DFT results

Task: estimate the r2SCAN+U result for neptunium plutonium fluoride (NpPu2F8) (space group C2/m, no. 12).
Answer: E_form -4.05 eV per atom

Q: What does r2SCAN meta-GGA give for hafnium molybdenum boride (Hf3MoB4) (space group Pm, no. 6)?
A: The real part of the dielectric function at 633 nm is 9.4 and the imaginary dielectric function ε_2(633 nm) is 18.

Q: What does r2SCAN shifted to the HSE06 gap give for Ba4CaZr5O15 (space group I-42m)?
A: The E_onset (direct absorption, α = 1/μm) is 5.12 eV, the calculated energy difference ΔE (absorption onset minus band gap) is 0.26 eV, the E_onset (direct absorption, α = 10/μm) is 5.57 eV, the direct-transition absorption coefficient α(589 nm) is 0.00 per μm and the ideal solar cell efficiency for a 0.5 μm thick absorber with direct absorption only is 0.0 %.

Q: What does r2SCAN meta-GGA give for intermetallic SmCdGa (space group P-62m, no. 189)?
A: The bulk modulus K is 72 GPa.

Task: estimate the r2SCAN meta-GGA result for intermetallic SrMgZnGa2 (space group I-4m2, no. 119).
Answer: average atomic basin volume of strontium from Bader analysis 19.9 Å^3, average atomic basin volume of magnesium from Bader analysis 7.6 Å^3, average atomic basin volume of zinc from Bader analysis 22.4 Å^3 and average atomic basin volume of gallium from Bader analysis 29.8 Å^3

Task: estimate the r2SCAN+rVV10 result for MnGeOSe (space group P4/nmm, no. 129).
Answer: average net Bader charge per Mn atom 1.25 e, average net Bader charge per Ge atom 1.06 e, average net Bader charge per O atom -1.26 e and average net Bader charge per Se atom -1.05 e

Task: estimate the r2SCAN+rVV10 result for Sn4SbAsSe2 (space group P2/m, no. 10).
Answer: average atomic basin volume of tin from Bader analysis 23.3 Å^3, average atomic basin volume of antimony from Bader analysis 30.8 Å^3, average atomic basin volume of arsenic from Bader analysis 27.3 Å^3 and average atomic basin volume of selenium from Bader analysis 28.9 Å^3

Task: estimate the r2SCAN meta-GGA result for lanthanum yttrium ruthenium silicide (LaYRu2Si4) (space group Pm, no. 6).
Answer: average atomic basin volume of lanthanum from Bader analysis 21.0 Å^3, average atomic basin volume of yttrium from Bader analysis 15.8 Å^3, average atomic basin volume of ruthenium from Bader analysis 20.5 Å^3 and average atomic basin volume of silicon from Bader analysis 17.3 Å^3

Task: estimate the HSE06 hybrid DFT result for potassium sodium iron bromide (KNaFeBr4) (space group P21, no. 4).
Answer: calculated minimum direct band gap 3.65 eV

Task: estimate the r2SCAN meta-GGA result for silver orthovanadate (Ag3VO4) (space group Pmn21, no. 31).
Answer: n(Ag 4d) per atom summed over filled states 9.8, normalized first moment of the occupied Ag 4d projected density of states about the VBM -1.99 eV, n(V 3d) per atom summed over filled states 3.0, normalized first moment of the occupied V 3d projected density of states about the VBM -3.97 eV, n(O 2p) per atom summed over filled states 4.9 and normalized first moment of the occupied O 2p projected density of states about the VBM -3.46 eV

Task: estimate the r2SCAN meta-GGA result for Ti4IrZn (space group P4/mmm).
Answer: D(E_F) 0.62 per eV per atom

Q: What does r2SCAN meta-GGA give for scandium silver germanide (ScAgGe) (space group P-6m2, no. 187)?
A: The D(E_F) is 0.15 per eV per atom.